Computed values

Ti5CrSe6 [P-31m] | LDA (remark: doubtful: it includes the strain energy of another functional's geometry) | mixing enthalpy with respect to P63/mmc TiSe and P63/mmc CrSe 20.64 meV per atom